First-principles data

Na₂Cr₂VTe₆ in C2/m, monoclinic / r²SCAN+rVV10 / sizes of spin moments (with spin-orbit coupling, Cr) 3.14 μB / sizes of spin moments (with spin-orbit coupling, V) 1.99 μB / net spin moment (with spin-orbit coupling) 7.77 μB per formula unit
CsAcMnTe3 in P21/m / r²SCAN+rVV10 / sizes of spin moments (with spin-orbit coupling, Mn) 4.30 μB
L21 Fe₂VSn / r²SCAN / sizes of spin moments (with spin-orbit coupling, Fe) 2.21 μB
NpMo₂O₆ in P4₂/mnm, tetragonal / r²SCAN+U / sizes of spin moments (with spin-orbit coupling, Np) 1.61 μB / sizes of spin moments (with spin-orbit coupling, Mo) 1.61 μB / net spin moment (with spin-orbit coupling) 6.91 μB per formula unit